P42/nmc ZrO2(101) on Ibam Ba2ZnAs2(010) was studied in r2SCAN+rVV10 with HSE06 band edges, where its valence band offset (ZrO2 relative to Ba2ZnAs2) equals -3.74 eV and its conduction band offset (ZrO2 relative to Ba2ZnAs2) equals 0.84 eV.

Within r2SCAN+rVV10, the chalcopyrite CuAlTe2(110)/cubic ZnTe(110) interface is found to have a valence band offset (CuAlTe2 relative to ZnTe) of 0.39 eV.

Within r2SCAN+rVV10 with HSE06 band edges, R-3 TiNb3O6(11-20) on P-3m1 Pr2O3(0001) (remark: 4f levels left out) is found to have a valence band offset (TiNb3O6 relative to Pr2O3) of 2.35 eV and a conduction band offset (TiNb3O6 relative to Pr2O3) of -1.49 eV.

Pnma ScAlO3(110) on P2/c NiWO4(010) was studied in r2SCAN+rVV10 with HSE06 band edges, where its valence band offset (ScAlO3 relative to NiWO4) equals -0.58 eV and its conduction band offset (ScAlO3 relative to NiWO4) equals 2.07 eV.

the cubic CdS(110)/orthorhombic perovskite BaTiO3(010) interface was studied in r2SCAN+rVV10 with HSE06 band edges, where its valence band offset (CdS relative to BaTiO3) equals 1.35 eV and its conduction band offset (CdS relative to BaTiO3) equals -0.06 eV.

the cubic CdSe(110)/orthorhombic K2S3(110) interface was studied in r2SCAN+rVV10 with HSE06 band edges, where its valence band offset (CdSe relative to K2S3) equals -0.29 eV and its conduction band offset (CdSe relative to K2S3) equals -1.27 eV.

Within r2SCAN+rVV10 with HSE06 band edges, the β-Li3Sb(111)/tetragonal CdAs2(100) interface is found to have a valence band offset (Li3Sb relative to CdAs2) of 0.67 eV and a conduction band offset (Li3Sb relative to CdAs2) of 0.79 eV.

the t-ZrO2(001)/columbite-type CaNb2O6(010) interface was studied in r2SCAN+rVV10 with HSE06 band edges, where its valence band offset (ZrO2 relative to CaNb2O6) equals 0.17 eV and its conduction band offset (ZrO2 relative to CaNb2O6) equals 0.58 eV.

Within r2SCAN+rVV10 with HSE06 band edges, the tetragonal NbO2(101)/B1 NaH(100) interface is found to have a valence band offset (NbO2 relative to NaH) of 2.89 eV and a conduction band offset (NbO2 relative to NaH) of -0.49 eV.

the SiO2(100) (I-42d)/tetragonal InGaP2(100) [zincblende (110)] interface was studied in r2SCAN+rVV10 with HSE06 band edges, where its valence band offset (SiO2 relative to InGaP2) equals -3.85 eV and its conduction band offset (SiO2 relative to InGaP2) equals 2.20 eV.

Within r2SCAN+rVV10, the tetragonal AlInAs2(100) [zincblende (110)]/tetragonal AlInP2(112) [zincblende (110)] interface, lattice match 4 (remark: not checked against measurements) is found to have a valence band offset (AlInAs2 relative to AlInP2) of 0.51 eV and a conduction band offset (AlInAs2 relative to AlInP2) of -0.16 eV.

Within r2SCAN+rVV10 with HSE06 band edges, the hexagonal CaP(10-10)/cubic K2PtCl6(110) interface is found to have a valence band offset (CaP relative to K2PtCl6) of 2.64 eV and a conduction band offset (CaP relative to K2PtCl6) of 0.74 eV.

the tetragonal AlInAs2(100) [zincblende (110)]/cubic ZnSe(110) interface was studied in HSE (remark: not checked against measurements), where its valence band offset (AlInAs2 relative to ZnSe) equals 1.00 eV and its conduction band offset (AlInAs2 relative to ZnSe) equals 0.07 eV.

the cubic LiCl(100)/orthorhombic antiperovskite Ba3GeO(010) interface was studied in r2SCAN+rVV10 with HSE06 band edges, where its valence band offset (LiCl relative to Ba3GeO) equals -6.49 eV and its conduction band offset (LiCl relative to Ba3GeO) equals 0.82 eV.

Within r2SCAN+rVV10 with HSE06 band edges, the hexagonal InGaO3(0001)/cubic Si(111) interface is found to have a valence band offset (InGaO3 relative to Si) of -2.92 eV and a conduction band offset (InGaO3 relative to Si) of -0.74 eV.

Within r2SCAN+rVV10 with dielectric-dependent hybrid r2SCAN band edges, P-4m2 Ga2AsP(100) [zincblende (110)] on I-42d CuAlSe2(110) (remark: not checked against measurements) is found to have a valence band offset (Ga2AsP relative to CuAlSe2) of 0.45 eV and a conduction band offset (Ga2AsP relative to CuAlSe2) of -0.27 eV.